DFT results

Q: What does PBEsol give for Zr2VGaN in Cmc21?
A: The v$_{L}$ (polycrystal) is 6.365 km s⁻¹, the speed of sound (shear waves, polycrystal) is 3.647 km s⁻¹ and the Debye temperature from elastic wave velocities is 489.5 K.